Calculated properties

Calculations on a thin film exposing the (0001) face of Ta5Mo2 (about 13 Å thick ({111} on the underlying cubic axes), with W for the outermost Ta) with PBEsol yield an average nearest-neighbor distance of 2.643 Å, a vertical distance between the top and bottom atoms of 11.35 Å and a nearest-neighbour separation between a substitutional atom and the host film of 2.478 Å.

Calculations on W2Mo2S2Te5Se (#8) with HSE06+D3 yield an E_mix (ref. WMoSSe3 and WMoSTe3, both Pm) of 1.501 meV/atom.

With LDA, we obtain for Mo5Pt4 (110) (#139) (17.7 Å film) (remark: doubtful: it includes the strain energy of another functional's geometry) a surface energy of 2.81 J m⁻².

With MS1, we obtain for Zr2Ru3NiSi2Ge (#38) (remark: doubtful: the cell and its end members may not have kept one structure) an E_mix (ref. Zr2Ru3NiSi3 and Zr2Ru3NiGe3, both Amm2) of 20.98 meV/atom.